First-principles data

crystal	symmetry	method	elastic stiffness constant C44 [GPa]	Poisson's ratio from the Hill-averaged bulk and shear moduli	polycrystalline longitudinal sound velocity [km/s]	speed of sound (shear waves, polycrystal) [km/s]	elastic-constant Debye temperature TD [K]
CoIn2Ni9	No. 123	MACE-MPA-0 (machine-learned potential)	102.7	0.301	5.433	2.899	417.3